{"compound": "ordered Sc2S1.5Se1.5", "system": "2D form", "method": "WC", "ionization energy [eV]": 6.5}
{"compound": "ScTeI", "system": "sheet", "method": "PW91", "remark": "doubtful", "ionization energy [eV]": 5.9}
{"compound": "As2Te3", "system": "sheet", "method": "PBE0@PBE", "ionization energy [eV]": 5.4}
{"compound": "ScSnSbTe4", "system": "2D form", "method": "PW91", "remark": "doubtful", "ionization energy [eV]": 4.5}
{"compound": "ZrTi2SnS8", "system": "sheet", "method": "GGA-PBEsol", "ionization energy [eV]": 6.1}
{"compound": "Sn2ZrS6", "system": "2D form", "method": "HSE03", "ionization energy [eV]": 7.2}
{"compound": "ScInSb2Te6", "system": "sheet", "method": "GGA-PBEsol", "remark": "doubtful", "ionization energy [eV]": 4.8}
{"compound": "ScTeCl", "system": "2D form", "method": "GGA-PBEsol", "ionization energy [eV]": 7.0}